Simulation summary

Within r²SCAN, Mg4SiN4 (No. 11) is found to have a mass per unit volume of 2.97 g/cm³ and a crystal binding energy relative to isolated atoms of 4.38 eV atom⁻¹. Within r²SCAN, CaBeGe (calcium beryllium germanide) (No. 129) is found to have a mass per unit volume of 3.62 g/cm³, an energy above the lowest-energy combination of other phases of 66 meV/atom, a crystal binding energy relative to isolated atoms of 3.70 eV atom⁻¹ and a Fermi-level density of states of 0.10 per eV per atom. Within rev-vdW-DF2, Au4Sb3 (gold antimonide) (No. 166) is found to have a mass per unit volume of 11.98 g/cm³, an energy above the lowest-energy combination of other phases of 20 meV/atom and a Fermi-level density of states of 0.47 per eV per atom. Within r²SCAN, BeAl31As32 (beryllium aluminum arsenide) (No. 215) is found to have a mass per unit volume of 3.71 g/cm³, an energy above the lowest-energy combination of other phases of 12 meV/atom, a crystal binding energy relative to isolated atoms of 3.84 eV atom⁻¹ and a Fermi-level density of states of 0.15 per eV per atom. Within GGA-PBEsol, Hf4CN3 (No. 123) is found to have a mass per unit volume of 13.72 g/cm³, an energy above the lowest-energy combination of other phases of 14 meV/atom and a Fermi-level density of states of 0.27 per eV per atom. Within r²SCAN, beta-tantalum (No. 136) is found to have a mass per unit volume of 16.30 g/cm³, an energy above the lowest-energy combination of other phases of -10 meV/atom, a crystal binding energy relative to isolated atoms of 7.97 eV atom⁻¹ and a Fermi-level density of states of 0.69 per eV per atom. As measured, it has a density of 16.326 g/cm³ (β). As measured, Ta (Im-3m) has a cohesive energy of 186.9 kcal/mol (heat of atomization). AlAuHgMgO4 (No. 10) was studied in r2SCAN+rVV10, where its mass per unit volume equals 9.02 g/cm³, its energy above the lowest-energy combination of other phases equals -4 meV/atom and its crystal binding energy relative to isolated atoms equals 4.64 eV atom⁻¹. ZrScLaBaO6 (No. 26) was studied in r²SCAN, where its mass per unit volume equals 6.00 g/cm³, its energy above the lowest-energy combination of other phases equals 29 meV/atom and its crystal binding energy relative to isolated atoms equals 6.96 eV atom⁻¹.